[RPBE ΔSCF on r2SCAN+rVV10 geometries] bare Pnma-NiSi(010) (shortest cell edge along b), As atom (in AsH; bonded to H, and to Si and 2 Ni of the surface) of reacted AsH3 (split into AsH (on Ni and Si) and 2 × H (on Si)), adsorbed at an areal density of 0.89/nm² (remark: its lab check passed, but had no case like this; the thin slab distorts; the surface is metastable, as it has a lower form; its calibration, in a metal, may not carry over; other products may be lower): core-level As 3d5/2 binding energy (from the Fermi level, calibrated to one measured line) = 41.00 eV
[r2SCAN ΔSCF on r2SCAN+rVV10 geometries] GaAs(110) (clean surface), surface As atom (bonded to 3 Ga, and to Hf of the adsorbate; 0.3 Å below the adsorbate-free surface's top heavy atom; one of 2 alike) beside the adsorbed product of the step Hf(NMe2)4 → Hf(NMe2)3* + NMe2*, adsorbed at an areal density of 0.74/nm² (remark: its lab check passed, but had no case like this; its calibration, in a metal, may not carry over; the product may have lower forms): core-level As 3d5/2 binding energy (from the vacuum level of the adsorbate-free surface, calibrated to one measured line) = 45.65 eV